PBE+D3 run on rock-salt CdS (space group Fm-3m) finished: bulk elastic modulus = 81 GPa; vs observed: CdS (P63mc): bulk modulus 62 GPa
PET-OMAD-S (machine-learned potential) run on InGaB₂N₄ (space group P3m1) finished: bulk elastic modulus = 216 GPa
PET-MAD-S 1.6 (machine-learned potential) run on GePb3C3Sn (space group Pm) finished: bulk elastic modulus = 69 GPa
PET-OMat-S (machine-learned potential) run on intermetallic Nb₂NiCo₃ (space group P6₃/mmc) finished: bulk elastic modulus = 195 GPa
PET-OMat-S (machine-learned potential) run on cubic perovskite SrMoO₃ finished: bulk elastic modulus = 152 GPa
WC run on intermetallic MnFe (space group Pm3̄m) finished: bulk elastic modulus = 257 GPa
MACE-MPA-0 (machine-learned potential) run on titanium aluminum nitride (TiAlN₂) (space group P3m1) finished: bulk elastic modulus = 177 GPa
PET-MAD-S 1.6 (machine-learned potential) run on scandium indium nitride (ScInN₂) (space group R3̄m) finished: bulk elastic modulus = 193 GPa
r²SCAN run on ThPb3 (space group Pm-3m) finished: bulk elastic modulus = 64 GPa
PBE run on AsAlO₃ (space group R3m) finished: bulk elastic modulus = 102 GPa
PET-MAD-S 1.6 (machine-learned potential) run on titanium tungsten oxide (TiWO₄) (space group Cmmm) finished: bulk elastic modulus = 241 GPa
SevenNet-0 (machine-learned potential) run on scandium cadmium indium oxide (ScCdInO₄) (space group R3m) finished: bulk elastic modulus = 135 GPa
SevenNet-l3i5 (machine-learned potential) run on LaLuO₂S (space group P3m1) finished: bulk elastic modulus = 44 GPa
PET-OMat-S (machine-learned potential) run on intermetallic YScIr₄ (space group F4̄3m) finished: bulk elastic modulus = 202 GPa
MACE-MPA-0 (machine-learned potential) run on strontium lead tin oxide (Sr₂PbSnO₆) (space group C2/m) finished: bulk elastic modulus = 127 GPa
PBEsol run on rocksalt HfC (space group Fm3̄m) finished: bulk elastic modulus = 255 GPa; vs observed: bulk modulus 241 GPa (298 K)